Calculated properties

DFT (PBEsol) predicts that Zn2RhSc3 (space group P4/mmm, No. 123) has a heat of formation of -0.6 eV/atom. r2SCAN meta-GGA predicts that Y2N (space group I41/amd, No. 141) has a heat of formation of -1.2 eV/atom. SevenNet-0 (machine-learned potential) gives In2ZnSeS3 (space group Cm, No. 8) a heat of formation of -0.6 eV/atom. optB86b-vdW gives PbSn4GeSi2 (space group Cm, No. 8) (remark: doubtful: it includes the strain energy of another functional's geometry) a heat of formation of 0.2 eV/atom. HSE06 hybrid DFT predicts that RhY2Ge (space group Amm2, No. 38) has a heat of formation of -1.0 eV/atom. DFT-LDA predicts that RhIr3Mn2Ta2 (space group Fmmm, No. 69) (remark: doubtful: it includes the strain energy of another functional's geometry) has a heat of formation of -0.4 eV/atom. DFT-LDA gives Tl2Y2TeS3 (space group Cm, No. 8) (remark: doubtful: it includes the strain energy of another functional's geometry) a heat of formation of -1.4 eV/atom. WC gives Mg5TeSe4 (space group Immm) (remark: doubtful: it includes the strain energy of another functional's geometry) a heat of formation of -1.2 eV/atom. SCAN gives Zr2NbAu (space group P4/mmm) a heat of formation of -0.4 eV/atom. DFT (PBEsol) gives LiNaSe (space group R-3m, No. 166) a heat of formation of -1.0 eV/atom. PET-OMAD-S (machine-learned potential) gives MgRh5 (space group Cmmm, No. 65) a heat of formation of -0.1 eV/atom. r²SCAN+rVV10 gives FrAgS (space group Cmcm) a heat of formation of -0.8 eV/atom. HSE06 hybrid DFT predicts that AuPdCa2 (space group Amm2, No. 38) (remark: doubtful: it includes the strain energy of another functional's geometry) has a heat of formation of -0.8 eV/atom. r2SCAN meta-GGA gives Ni8Pt2FeMn (space group C2/m, No. 12) a heat of formation of -0.2 eV/atom. AM05 gives ZnLiSr (space group P4/nmm, No. 129) a heat of formation of -0.1 eV/atom. DFT-LDA gives V3Ta2TiC3 (space group P3m1, No. 156) a heat of formation of -0.5 eV/atom.